Calculated properties

PBE+D3(BJ) run on Mo2S3Te [P3m1, no. 156], neutral S antisite on the Mo site (next to 3 S and 3 Te), 24-atom cell finished: theoretical gap between filled and empty levels = 0.000 eV
MACE-MPA-0+D3(BJ) (machine-learned potential) run on Ga3Al3As3SbP2 [P31m, no. 157] finished: longitudinal speed of sound in a polycrystal = 5.513 km/s, transverse speed of sound in a polycrystal = 2.895 km/s, elastic Debye temperature = 340.1 K
DFT (PBE) run on Ga3AsP2 [P4mm, no. 99] finished: density = 5.156 g/cm³, mean distance to the nearest neighbour = 2.489 Å, lattice constant a = 3.696 Å, lattice constant c = 8.159 Å, mean distance from Ga to its 6 nearest neighbours = 2.701 Å
DFT-LDA run on K2Na2OCl2 [I4/mmm, no. 139] finished: theoretical band gap = 0.94 eV